First-principles data

Compound & System & Method & Remark & BE(O 1s) relative to E_vac of the surface prior to adsorption (single-line experimental calibration) [eV] & XPS chemical shift of O 1s from the substrate component [eV] \\
\hline
SiO2 (amorphous, Si-CH3 coverage 4.1 nm⁻²) & surface O atom (bonded to Si, and to Al of the adsorbate; 0.5 Å below the adsorbate-free surface's top heavy atom) beside reacted AlEt3 (split into C4H10Al (on O) and C2H5 (on Si)), surface coverage 0.69 nm⁻² & HSE06 ΔSCF on r²SCAN+rVV10 geometries & its lab check passed, but had no case like this; one small patch, and a learned potential made the glass; other products may be lower & 536.28 & -1.00 \\